Simulation summary

| crystal | space group | system | method | result |
|---|---|---|---|---|
| ordered LiCuHg0.5Zn0.5SnS4 | P-4, tetragonal | (101) surface | DFT-r2SCAN | surface energy per unit area 0.49 J m-2 |
| SnNi8P24 | Pm-3, cubic | - | DFT-r2SCAN | cell volume per atom 14.7 Å3/atom |
| Sr3VO8As | R3, rhombohedral | - | DFT-r2SCAN | incompressibility 90 GPa |
| In2Cr2Ti7N8 | P-3m1 | - | DFT-r2SCAN | maximum local magnetic moment 2.27 Bohr magnetons; saturation magnetic polarisation Js 0.00 T; magnitude of the spin polarization at the Fermi level 0.00 %; energy by which FM order is favored over the best competing order -49 meV per magnetic atom |